According to r2SCAN shifted to the HSE06 gap, Sr2ZnCoO2Se2 (space group P3m1, #156) has a photon energy hν at the 1 per micron onset of direct absorption of 3.24 eV, a calculated optical absorption onset relative to E_g of 0.02 eV, a photon energy hν at the 10 per micron onset of direct absorption of 3.75 eV, an absorption coefficient at 589 nm from direct transitions of 0.00 per μm and an ideal solar conversion efficiency of a 0.5 micron thick PV cell without phonon-assisted absorption of 2.5 %.
According to r²SCAN, MnCoPtZn (space group F-43m, #216) has a Mn 3d partial density of states at the Fermi level per eV per Mn atom of 0.28, a Co 3d partial density of states at the Fermi level per eV per Co atom of 0.31, a Pt 5d partial density of states at the Fermi level per eV per Pt atom of 0.17 and a Zn 3d partial density of states at the Fermi level per eV per Zn atom of 0.009.
According to r2SCAN with spin–orbit coupling, cubic Laves phase YCo2 (space group Fd-3m, #227) has an Y orbital magnetic moment (spin quantization axis along a) of -0.009 μ_B and a Co orbital magnetic moment (spin quantization axis along a) of 0.080 μ_B.
According to r²SCAN, Rh4Ga3Si (space group I4/mmm, #139) has a V_zz(Rh) of 2.82 ×10²¹ V/m², a (V_xx − V_yy)/V_zz at the Rh site of 0.48, a V_zz(Si) of -0.86 ×10²¹ V/m² and a (V_xx − V_yy)/V_zz at the Si site of 0.00.